DFT results

Task: estimate the PBEsol result for Sn3AgZr5 (space group P6_3/mcm).
Answer: heat of formation -0.6 eV/atom